{"formula": "CaTi₂O₅", "sg": "Pmmn", "xc": "AM05", "calculated bandgap [eV]": 3.00}
{"formula": "Sn₃Ge₄Si₂C", "sg": "Cm", "xc": "DFT-PBEsol", "atomic volume [Å³ per atom]": 23.1}
{"formula": "ordered Hf₀.₅Ti₀.₅Si", "sg": "P2₁/m", "case": "(010) slab, thickness t = 5.5 Å", "xc": "MACE-MPA-0 (machine-learned potential)", "E_surf [J m-2]": 1.83}
{"formula": "HfSnS₄", "sg": "I4̄m2", "xc": "MS2", "calculated bandgap [eV]": 1.26}
{"formula": "Zn2TiO4", "sg": "P4322", "xc": "DFT (LDA)", "calculated maximum bandgap in the neighbourhood of the Fermi energy [eV]": 2.213, "calculated energy gap between occupied and unoccupied states [eV]": 2.213, "measured": "Zn2TiO4 (cubic inverse spinel, Fd-3m): optical gap = 3.56 eV (direct Tauc plot, phase assigned within multiphase powder, diffuse reflectance Tauc plot)"}
{"formula": "SrYCoO₄", "sg": "I4mm", "case": "(100) slab, thickness t = 3.7 Å", "xc": "DFT-PBEsol", "E_vac − E_CBM [eV]": 2.97}
{"formula": "MgAg₂", "case": "thin film exposing the (001) face, ~10 Å thick ({0001} of the parent hexagonal lattice), outermost Ag replaced by Al", "xc": "DFT-PBEsol", "WF [eV]": 3.94}
{"formula": "ordered W₀.₅Mo₀.₅O₃", "sg": "Pm", "case": "nanosheet, 1L", "xc": "HSE06@PBE", "remark": "doubtful", "ionization potential [eV]": 9.26}
{"formula": "TaVTe₈", "sg": "P422", "xc": "PET-OMat-S (machine-learned potential)", "formation energy per atom [eV/atom]": -0.22}
{"formula": "ordered ZnS₀.₅Te₀.₅", "sg": "P3m1", "case": "neutral tellurium vacancy (site 3 of 3), vs. pure elements, 36 atoms/cell", "xc": "DFT-PBEsol", "ΔE_f [eV]": 2.41}
{"formula": "NiFe", "sg": "R-3m", "case": "(11-20) surface, 8.7 Å film", "xc": "DFT-PBEsol", "N(E) within ~0.2 eV of E_F [states/eV per atom]": 1.068, "near-E_F spin polarization [%]": -58.27, "maximum spin magnetic moment on a single atom [Bohr magnetons]": 2.915}
{"formula": "Ag₂Ni₃Sn₂", "sg": "Cm", "xc": "MACE-MPA-0 (machine-learned potential)", "atomic volume [Å³ per atom]": 17.2}